At the r2SCAN level, P on N's site in Si2CN4 (Aea2) (on the 8b site with 1 C neighbours at a mean 1.21 Å) shows a distance from the P atom to its nearest neighbour, C (charge +2) of 1.73 Å, a displacement of the P atom from the lattice site (charge +2) of 1.43 Å, a distance from the P atom to its nearest neighbour, C (charge +1) of 1.67 Å, a displacement of the P atom from the lattice site (charge +1) of 1.05 Å, a distance from the P atom to its nearest neighbour, C (charge 0) of 1.64 Å and a displacement of the P atom from the lattice site (charge 0) of 0.93 Å.